Calculations on ordered LiCd0.5Zn0.5F3 (R3) (+1.6% uniaxial deformation along [11-20]) with SevenNet-0 (machine-learned potential) yield an E_strain of 0.664 meV per atom and a tension-positive uniaxial stress of 1.116 GPa. Calculations on ordered Ta0.5Nb0.5VO5 (Pm) (+1.2% equibiaxial strain in (100)) with PBEsol yield an E_strain of 3.921 meV per atom and a ⟨σ∥⟩ (tension positive) of 3.948 GPa. With PBE, we obtain for HfZrCSe (R3m) (-1.2% equibiaxial strain in (0001)) (remark: doubtful: it includes the strain energy of another functional's geometry) an E_strain of 13.32 meV per atom. Calculations on intermetallic LiAu6Cd (P4/mmm) (sheared by +1.5% between the [110] and [001] axes) with PBEsol yield an E_strain of 0.331 meV per atom and a shearing stress of 0.440 GPa. Calculations on cobalt nickel silicide (Co2NiSi6) (P-3m1) (-0.5% equibiaxial strain in (0001)) with PET-OMat-S (machine-learned potential) yield an E_strain of 0.542 meV per atom and a ⟨σ∥⟩ (tension positive) of -1.385 GPa. With PBE, we obtain for Mg2ZnO3 (I4/mmm) (+1.5% biaxial strain in the (001) plane, other dimensions held) an E_strain of 3.897 meV per atom and a ⟨σ∥⟩ (tension positive) of 4.873 GPa. With PBE, we obtain for bismuth aluminum oxide (Bi3AlO6) (R3) (+1.5% equibiaxial strain in (0001)) an E_strain of 3.714 meV per atom and a ⟨σ∥⟩ (tension positive) of 2.881 GPa. Calculations on tungsten molybdenum oxide (W2MoO9) (Cmmm) (-3% equibiaxial strain in (010)) with LDA yield an E_strain of 46.90 meV per atom and a ⟨σ∥⟩ (tension positive) of -18.02 GPa. With PET-OMat-S (machine-learned potential), we obtain for titanium niobium nitride (Ti2NbN3) (P-3m1) (+0.8% equibiaxial strain in (0001)) an E_strain of 1.411 meV per atom and a ⟨σ∥⟩ (tension positive) of 2.738 GPa. With MACE-MPA-0 (machine-learned potential), we obtain for ScGaN2 (R-3m) (-0.75% uniaxial strain along [0001]) an E_strain of 0.662 meV per atom and a tension-positive uniaxial stress of -2.678 GPa. With PBE+D3(BJ), we obtain for ordered Ga0.75Al0.25P0.5As0.5 (Cm) (+1.5% [001] uniaxial strain, lateral dimensions fixed) an E_strain of 2.245 meV per atom and a tension-positive uniaxial stress of 2.153 GPa. With PBE+D3(BJ), we obtain for ordered Cd0.5Zn0.5Te0.5Se0.5 (R3m) (sheared by +3.6% between the [1-100] and [0001] axes) (remark: doubtful: it includes the strain energy of another functional's geometry) an E_strain of 1.679 meV per atom. Calculations on alpha-quartz silica (-1.2% equibiaxial strain in (0001)) with Vashishta (force field) yield an E_strain of 0.854 meV per atom and a ⟨σ∥⟩ (tension positive) of -0.926 GPa. With r²SCAN, we obtain for ordered Mg0.25Zn0.25Cd0.5O (Cmc2_1) (-2.4% equibiaxial strain in (010)) an E_strain of 6.201 meV per atom and a ⟨σ∥⟩ (tension positive) of -2.841 GPa. Calculations on ordered ZnSn0.5Ge0.5O3 (R3) (-0.8% equibiaxial strain in (0001)) with rigid-ion Morse (force field) yield an E_strain of 1.664 meV per atom and a ⟨σ∥⟩ (tension positive) of -3.279 GPa. With RPBE, we obtain for ordered Sn0.25Ge0.75 (P-3m1) (+1.6% equibiaxial strain in (0001)) an E_strain of 4.665 meV per atom and a ⟨σ∥⟩ (tension positive) of 1.714 GPa.